DFT-HSE06 predicts that YC (space group P63/mmc) has an energy of formation of 0.37 eV/atom.
vdW-DF3-opt1 predicts that Ga2TeS (space group P3m1) (P3m1 order with 17% unlike pairs) (remark: doubtful: it includes the strain energy of another functional's geometry) has an energy of formation of -0.45 eV/atom.
DFT-HSE06 predicts that Al<sub>2</sub>FePd (space group #123) has an energy of formation of -0.51 eV/atom.
SevenNet-0 (machine-learned potential) gives Mn2Co4SiGe (space group P4/mmm) an energy of formation of -0.36 eV/atom.
N12 predicts that CdHgZn2S4 (space group Ama2) has an energy of formation of -0.52 eV/atom.
DFT-r2SCAN predicts that La<sub>2</sub>NiO<sub>4</sub> (space group #139) has an energy of formation of -2.97 eV/atom.
rev-vdW-DF2 predicts that GeS (space group #11) has an energy of formation of -0.37 eV/atom. In experiments on GeS (orthorhombic, Pnma), the formation enthalpy is -69 kJ/mol.
MS1 predicts that AlAu<sub>2</sub>InTi<sub>2</sub> (space group #115) has an energy of formation of -0.53 eV/atom.
DFT (LDA) predicts that In<sub>3</sub>S<sub>4</sub>Se<sub>2</sub>Y<sub>3</sub> (space group #1) (remark: doubtful: it includes the strain energy of another functional's geometry) has an energy of formation of -1.42 eV/atom.
SevenNet-l3i5 (machine-learned potential) gives Al<sub>3</sub>CuRh<sub>2</sub> (space group #123) an energy of formation of -0.85 eV/atom.
rSCAN gives HfPt<sub>2</sub>Se<sub>8</sub>Sn (space group #10) (remark: doubtful: it includes the strain energy of another functional's geometry) an energy of formation of -0.68 eV/atom.
DFT (LDA) gives CrIrNiTa (space group #47) an energy of formation of -0.29 eV/atom.
DFT-PBEsol gives VRuCoIn (space group P4mm) an energy of formation of -0.12 eV/atom.
r²SCAN+D4 gives AlMg<sub>2</sub>Zn (space group #99) (remark: doubtful: it includes the strain energy of another functional's geometry) an energy of formation of 0.03 eV/atom.
vdW-DF-C09 predicts that Au<sub>2</sub>OSr<sub>4</sub> (space group #11) (remark: doubtful: it includes the strain energy of another functional's geometry) has an energy of formation of -1.23 eV/atom.
DFT (LDA) gives PtSe<sub>8</sub>Ta<sub>2</sub>W (space group #187) (remark: doubtful: it includes the strain energy of another functional's geometry) an energy of formation of -0.54 eV/atom.
DFT-HSE06 predicts that CdMg<sub>2</sub>S<sub>4</sub>Zn (space group #156) has an energy of formation of -1.18 eV/atom.
GAM predicts that Co<sub>4</sub>Ni<sub>4</sub>Pt (space group #139) (remark: doubtful: it includes the strain energy of another functional's geometry) has an energy of formation of -0.01 eV/atom.
DFT-r2SCAN predicts that Cd<sub>2</sub>K<sub>2</sub>SrTe<sub>4</sub> (space group #12) has an energy of formation of -1.15 eV/atom.
HSE06+D3(BJ) gives C18H14O2Se2 (space group P-1) (remark: doubtful: it includes the strain energy of another functional's geometry) an energy of formation of 0.00 eV/atom.
DFT (LDA) gives Ag<sub>2</sub>Se<sub>4</sub>SnSr (space group #121) an energy of formation of -0.64 eV/atom.
optB88-vdW predicts that AlCdCuSe<sub>3</sub> (space group #8) (remark: doubtful: it includes the strain energy of another functional's geometry) has an energy of formation of -0.63 eV/atom.
DFT-PBEsol predicts that In2PbMgCl6 (space group R-3) has an energy of formation of -1.22 eV/atom.
DFT (LDA) gives Ga2Se3S2 (space group Cm) an energy of formation of -0.48 eV/atom.
DFT-r2SCAN predicts that CrNV<sub>2</sub>Zn (space group #123) (remark: doubtful) has an energy of formation of -0.47 eV/atom.
PET-MAD-S 1.6 (machine-learned potential) gives CdHg5SSe5 (space group P3m1) an energy of formation of -0.34 eV/atom.
r²SCAN+D3(BJ) predicts that Al<sub>7</sub>Ba<sub>2</sub>Ir<sub>2</sub>Tl (space group #10) (remark: doubtful: it includes the strain energy of another functional's geometry) has an energy of formation of -0.44 eV/atom.
r²SCAN-L gives GeTe2 (space group P41212) an energy of formation of 0.01 eV/atom.
DFT (LDA) gives Ag<sub>2</sub>Mg<sub>4</sub>Pd (space group #166) (remark: doubtful: it includes the strain energy of another functional's geometry) an energy of formation of -0.33 eV/atom.
r²SCAN+D3(BJ) gives wurtzite InN an energy of formation of -0.14 eV/atom. In experiments on it, the formation enthalpy is -21 kJ/mol (wurtzite, 298 K).
DFT-HSE06 gives Cs2SnCl3Br (space group I4mm) (remark: doubtful: it includes the strain energy of another functional's geometry) an energy of formation of -1.63 eV/atom.
DFT-HSE06 gives AgNiPd<sub>4</sub>Sn<sub>2</sub> (space group #47) an energy of formation of -0.44 eV/atom.